Computed values

Crystal, Case, Functional, Remark, "Core-level Pd 3d5/2 binding energy (from the Fermi level, calibrated to one measured line) [eV]", Core-level Pd 3d5/2 binding-energy shift (relative to the substrate's own line) [eV]
bare Pd(111), "surface Pd atom (bonded to 9 Pd, and to C of the adsorbate; 0.2 Å above the adsorbate-free surface's top heavy atom) beside intact adsorbed pyridine, coverage 0.95 per nm²", PBEsol ΔSCF on r²SCAN+rVV10 geometries, "its lab check passed, but had no case like this", 335.34, 0.25